{"formula": "C2H8NO6P", "sg": "P21/c", "xc": "r²SCAN+rVV10 shifted to the HSE06 gap", "refractive index at 589 nm (at 44° from a)": 1.49, "refractive index at 589 nm (along b)": 1.55, "refractive index at 589 nm (at 24° from c)": 1.56}
{"formula": "CeRhSi", "sg": "Pnma", "xc": "r²SCAN shifted to the HSE06 gap", "refractive index at 589 nm (along a)": 3.05, "refractive index at 589 nm (along b)": 4.12, "refractive index at 589 nm (along c)": 3.62}
{"formula": "Cs2IrO2F4", "sg": "C2/m", "xc": "r²SCAN shifted to the HSE06 gap", "refractive index at 589 nm (at 50° from c)": 1.62, "refractive index at 589 nm (at 36° from b)": 1.79, "refractive index at 589 nm (at 33° from a)": 2.40}
{"formula": "K5CoPoO2", "sg": "P4/mmm", "xc": "r²SCAN+rVV10 shifted to the HSE06 gap", "refractive index at 589 nm (across c)": 2.18, "refractive index at 589 nm (along c)": 1.91}
{"formula": "BaCaPa2O7", "sg": "I-4m2", "xc": "r²SCAN shifted to the HSE06 gap+SOC", "refractive index at 589 nm (across c)": 1.92, "refractive index at 589 nm (along c)": 1.96}
{"formula": "Na2LuF6", "sg": "P1", "xc": "r²SCAN shifted to the HSE06 gap", "refractive index at 589 nm (at 38° from c)": 1.51, "refractive index at 589 nm (at 47° from b)": 1.54, "refractive index at 589 nm (at 46° from a)": 2.76}
{"formula": "CsBC4N4", "sg": "I41/a", "xc": "r²SCAN shifted to the HSE06 gap", "refractive index at 589 nm (across c)": 1.56, "refractive index at 589 nm (along c)": 1.54}
{"formula": "ZrSn2Se4", "sg": "Pbam", "xc": "r²SCAN+rVV10 shifted to the HSE06 gap", "refractive index at 589 nm (along a)": 3.93, "refractive index at 589 nm (along b)": 3.85, "refractive index at 589 nm (along c)": 5.08}
{"formula": "Ba2YHO3", "sg": "P4/nmm", "xc": "r²SCAN shifted to the HSE06 gap", "refractive index at 589 nm (across c)": 1.94, "refractive index at 589 nm (along c)": 1.98}
{"formula": "K2NiWO2(PO4)2", "sg": "P41212", "xc": "r²SCAN+U shifted to the HSE06 gap", "refractive index at 589 nm (across c)": 1.77, "refractive index at 589 nm (along c)": 1.82}
{"formula": "K2Na3OsO6", "sg": "C2/m", "xc": "r²SCAN shifted to the HSE06 gap", "refractive index at 589 nm (along b)": 1.65, "refractive index at 589 nm (at 19° from a)": 2.01, "refractive index at 589 nm (at 42° from c)": 2.25}
{"formula": "C48H20Cl4", "sg": "P-1", "xc": "r²SCAN+rVV10 shifted to the HSE06 gap", "refractive index at 589 nm (at 3° from a)": 1.73, "refractive index at 589 nm (at 9° from b)": 2.84, "refractive index at 589 nm (perpendicular to the ab plane)": 2.88}
{"formula": "Ba3SnO4", "sg": "Pmn21", "xc": "r²SCAN shifted to the HSE06 gap", "refractive index at 589 nm (along a)": 2.30, "refractive index at 589 nm (along b)": 2.17, "refractive index at 589 nm (along c)": 2.16}
{"formula": "rubidium telluride", "sg": "P63/mmc", "xc": "r²SCAN+rVV10 shifted to the HSE06 gap", "refractive index at 589 nm (across c)": 2.23, "refractive index at 589 nm (along c)": 2.17}
{"formula": "Li4NiSeO6", "sg": "C2", "xc": "r²SCAN+U shifted to the HSE06 gap", "refractive index at 589 nm (perpendicular to the ab plane)": 1.85, "refractive index at 589 nm (along a)": 1.89, "refractive index at 589 nm (along b)": 1.90}
{"formula": "Tl2InGaSe4", "sg": "I-4", "xc": "r²SCAN+rVV10 shifted to the HSE06 gap", "refractive index at 589 nm (across c)": 3.34, "refractive index at 589 nm (along c)": 2.81}
{"formula": "PbMn2F8", "sg": "I-42m", "xc": "r²SCAN+U shifted to the HSE06 gap", "refractive index at 589 nm (across c)": 1.71, "refractive index at 589 nm (along c)": 1.76}
{"formula": "FrRhH4", "sg": "C2/c", "xc": "r²SCAN shifted to the HSE06 gap", "refractive index at 589 nm (along a)": 1.92, "refractive index at 589 nm (along b)": 1.92, "refractive index at 589 nm (along c)": 3.11}
{"formula": "TlPbI2Br", "sg": "Cmcm", "xc": "r²SCAN shifted to the HSE06 gap+SOC", "refractive index at 589 nm (along a)": 3.01, "refractive index at 589 nm (along b)": 2.89, "refractive index at 589 nm (along c)": 2.65}
{"formula": "C15H18N2O", "sg": "P1", "xc": "r²SCAN+rVV10 shifted to the HSE06 gap", "refractive index at 589 nm (at 38° from a)": 1.70, "refractive index at 589 nm (nearly perpendicular to the ac plane)": 1.72, "refractive index at 589 nm (at 42° from c)": 1.82}
{"formula": "RbLiN2H4S2O6", "sg": "P-1", "xc": "r²SCAN shifted to the HSE06 gap", "refractive index at 589 nm (at 47° from a)": 1.54, "refractive index at 589 nm (at 15° from c)": 1.56, "refractive index at 589 nm (at 44° from a)": 1.56}
{"formula": "CuCo2Fe3(PO4)6", "sg": "R3", "xc": "r²SCAN+U shifted to the HSE06 gap", "refractive index at 589 nm (across c)": 2.67, "refractive index at 589 nm (along c)": 2.70}
{"formula": "Li2CaRuF8", "sg": "Cmmm", "xc": "r²SCAN shifted to the HSE06 gap", "refractive index at 589 nm (along a)": 1.51, "refractive index at 589 nm (along b)": 1.62, "refractive index at 589 nm (along c)": 1.55}
{"formula": "AgHg2AlTe4", "sg": "I-42m", "xc": "r²SCAN+rVV10 shifted to the HSE06 gap", "refractive index at 589 nm (across c)": 3.71, "refractive index at 589 nm (along c)": 3.68}
{"formula": "Rb2AsHCl6", "sg": "Cm", "xc": "r²SCAN+rVV10 shifted to the HSE06 gap", "refractive index at 589 nm (perpendicular to the bc plane)": 1.84, "refractive index at 589 nm (along b)": 1.94, "refractive index at 589 nm (along c)": 1.95}
{"formula": "C7H5N3O2", "sg": "P-1", "xc": "r²SCAN+rVV10 shifted to the HSE06 gap", "refractive index at 589 nm (at 32° from a)": 1.50, "refractive index at 589 nm (at 36° from b)": 1.93, "refractive index at 589 nm (at 17° from c)": 2.31}
{"formula": "Tl3LaSm2S6", "sg": "C2/m", "xc": "r²SCAN+rVV10 shifted to the HSE06 gap", "refractive index at 589 nm (along a)": 2.72, "refractive index at 589 nm (along b)": 2.72, "refractive index at 589 nm (perpendicular to the ab plane)": 2.76}
{"formula": "RbMoO2(AsO4)", "sg": "Fddd", "xc": "r²SCAN shifted to the HSE06 gap", "refractive index at 589 nm (along a)": 1.83, "refractive index at 589 nm (along b)": 1.85, "refractive index at 589 nm (along c)": 1.95}
{"formula": "KAg2OsCl8", "sg": "P-1", "xc": "r²SCAN+rVV10 shifted to the HSE06 gap", "refractive index at 589 nm (at 33° from b)": 1.35, "refractive index at 589 nm (at 33° from c)": 1.87, "refractive index at 589 nm (at 10° from a)": 2.09}
{"formula": "SrAg2InF8", "sg": "P-1", "xc": "r²SCAN shifted to the HSE06 gap", "refractive index at 589 nm (at 6° from c)": 1.14, "refractive index at 589 nm (perpendicular to the bc plane)": 1.60, "refractive index at 589 nm (nearly perpendicular to the ac plane)": 1.70}
{"formula": "Nd3CuSnS7", "sg": "P63", "xc": "r²SCAN shifted to the HSE06 gap", "refractive index at 589 nm (across c)": 2.78, "refractive index at 589 nm (along c)": 2.70}
{"formula": "CaGe(PO4)2", "sg": "C2/c", "xc": "r²SCAN shifted to the HSE06 gap", "refractive index at 589 nm (at 13° from c)": 1.67, "refractive index at 589 nm (along b)": 1.67, "refractive index at 589 nm (at 40° from a)": 1.70}